Within PBEsol, SrCaPd2P2 (strontium calcium palladium phosphide) (Pmm2, No. 25) (remark: doubtful: the cell and its end members may not have kept one structure) is found to have an alloy formation enthalpy from the Pmc21 parent compounds CaPdP and SrPdP of 11.38 meV per atom.